With HSEsol, we obtain for Pb3SSe2(010) [P21/m] (t_film = 8.5 Å) a conduction band minimum below the vacuum level of 3.30 eV.

Calculations on ordered Mg0.5Cd0.5S(11-20) [R3m] (t_film = 8.1 Å) with r2SCAN+D3(BJ)-ATM yield a conduction band minimum below the vacuum level of 3.63 eV.

Calculations on a sheet of CoSb2O3Br2 [P-1] (1 layer) with HSE06 (remark: not the ground state) yield a conduction band minimum below the vacuum level of 3.35 eV.

Calculations on the (110) facet of Ba2YNbO6 (barium yttrium niobate) [Fm-3m] (t_film = 5.9 Å) with r2SCAN yield a conduction band minimum below the vacuum level of 2.45 eV.

Calculations on a freestanding sheet of TeAsI [P21/m] (4 ML) with HSE06+D3 yield a conduction band minimum below the vacuum level of 4.36 eV.

With MS1, we obtain for Mg2GeSi2O8(001) [C2/m] (t_film = 7.6 Å) a conduction band minimum below the vacuum level of 4.08 eV.

Calculations on Y2Ba3O6(101) [I4/mmm] (t_film = 8.5 Å) with LDA yield a conduction band minimum below the vacuum level of 1.01 eV.

With PBEsol, we obtain for the (10-10) surface of MgPb3S2Se2 [R-3m] (4.7 Å film) a conduction band minimum below the vacuum level of 3.31 eV.